DFT results

Hf2GaBi3 in P-4m2 by r²SCAN (remark: without LO-TO splitting) → highest phonon wavenumber at q = 0 (without LO–TO splitting) 167 1/cm
PbSi6C2Ge5 in R3m by optB88-vdW → computed Eg 0.00 eV
BaPt3Ge2 in P6/mmm by GGA-PBEsol (remark: doubtful) → density of states within about 0.2 eV of the Fermi energy 0.633 states/eV per atom
Mg2Zn3HgO6 in C2 by GGA-PBEsol → V/N 10.4 A^3/atom
Ba3Ti2SnO9 in P-3m1 by HSE → computed minimum vertical band gap 4.128 eV
Cd3Hg3Se2TeS3 in Cm by GGA-PBEsol → speed of sound (shear waves, polycrystal) 1.495 km/s, θD^el 166.1 K
WCo3Al2 in P4/mmm, -1.5% biaxial strain in the (001) plane by AM05 → density of states within about 0.2 eV of the Fermi energy 0.472 states/eV per atom, energy relative to the unstrained structure 6.495 meV/atom, direction-averaged in-plane stress σip (positive for tension) -5.977 GPa
Y2Ni2In in Immm by r²SCAN → V/N 19.9 A^3/atom
LaYCuGe in Amm2 by r²SCAN → computed Eg 0.00 eV
AlBPSb in P3m1, ε_biax = -1% in the (0001) plane by r²SCAN → a-axis lattice constant 3.730 Å, unit cell dimension c 6.373 Å, volumetric mass density 4.121 g/cc, ⟨dNN⟩ 2.153 Å, shortest B–X distance (X in the first shell) 1.992 Å, longest B bond length in the first coordination shell 1.992 Å
ScPdSn in F-43m, constrained to the ScNiSn lattice by HSE → computed Eg 0.00 eV
Ba4TeSe3 in R-3m by HSE → computed minimum vertical band gap 2.792 eV
Hf3ZrN4 in P4/mmm by rev-vdW-DF2 → V/N 11.7 A^3/atom
Sr2TeI2 in P-3m1, ε_biax = -1% in the (0001) plane by vdW-DF-cx → min. optical phonon freq. at Γ (imag. as negative) 45.77 1/cm
Ga3NP2 in I-4m2, uniaxial ε_[001] = -3%, ε⊥ = 0 by revPBE0 → computed Eg 1.99 eV
Be4IrIn in F-43m by GGA-PBEsol → νH 0.242, isotropic aggregate VP 5.993 km/s, speed of sound (shear waves, polycrystal) 3.497 km/s, θD^el 526.4 K